First-principles data

[PBEsol] ordered Hf₀.₅Ti₀.₅Zn [P4/mmm], substitutional Sc on the Ti site (Sc_{Ti}), 1/8 substitution: substitution energy = -0.16 eV
[optB88-vdW] Ga₆PAs₅ [P31m], substitutional Sn on the As site (Sn_{As}) (site 2 of 2), 1/15 substitution (remark: doubtful: it includes the strain energy of another functional's geometry): substitution energy = 1.41 eV
[SevenNet-0+D3(BJ) (machine-learned potential)] SrPSe₃ [P2₁/c], substitutional Te on the Se site (Te_{Se}) (site 2 of 3), 1/24 substitution: substitution energy = 0.44 eV
[SG4] NiRhSi₂ [P4mm], substitutional Sb on the Si site (Sb_{Si}) (next to 4 Ni, 2 Rh and 4 Si), 1/16 substitution: substitution energy = 1.46 eV
[MACE-MPA-0 (machine-learned potential)] Ni₃La₂P₄ [P-4m2], substitutional Mn on the Ni site (Mn_{Ni}) (site 3 of 3), 1/12 substitution: substitution energy = 1.07 eV
[r²SCAN] chalcopyrite CuBS₂, substitutional Li on the B site (Li_{B}), 1/10 substitution: substitution energy = -0.46 eV
[MS-PBEl] ordered GaTe₀.₅S₀.₅, substitutional Sn on the Ga site (Sn_{Ga}) (next to 1 Ga and 3 Te) in a sheet, 1/18 substitution (remark: doubtful: it includes the strain energy of another functional's geometry): substitution energy = 1.40 eV
[PET-MAD-S 1.6 (machine-learned potential)] ordered PtS₀.₂₅SeTe₀.₇₅ [P1], substitutional P on the Se site (P_{Se}) (site 4 of 4), 1/8 substitution (remark: doubtful: it includes the strain energy of another functional's geometry): substitution energy = 0.40 eV
[r²SCAN+SOC] Pt9ZnIn2 [P4/mmm], Cd substituting for In, 1 in 4 (remark: doubtful: it includes the strain energy of another functional's geometry): substitution energy = 0.79 eV
[LDA] RbInAs [C2/m], Ge substituting for In, 1 in 12 (remark: doubtful: it includes the strain energy of another functional's geometry): substitution energy = 0.86 eV
[HSE06] CuO [P4₂/mmc], substitutional Ag on the Cu site (Ag_{Cu}), 1/16 substitution: substitution energy = 0.80 eV
[PBEsol] Co7Al12 [P-1], Ge substituting for Al (site 4 of 6), 1 in 24: substitution energy = 0.02 eV
[LDA] Zr3Nb2CN4 [Cm], W substituting for Nb (next to 3 C and 3 N), 1 in 6 (remark: doubtful: it includes the strain energy of another functional's geometry): substitution energy = 1.79 eV
[LDA] Co₃Si [P6₃/mmc], substitutional As on the Co site (As_{Co}), 1/18 substitution (remark: doubtful: it includes the strain energy of another functional's geometry): substitution energy = 0.59 eV
[HSE06] C54 Al₂Ru, substitutional C on the Al site (C_{Al}), 1/32 substitution: substitution energy = 5.00 eV
[r²SCAN] rhombohedral FeBiO₃, substitutional Sr on the Bi site (Sr_{Bi}), 1/8 substitution: substitution energy = -3.50 eV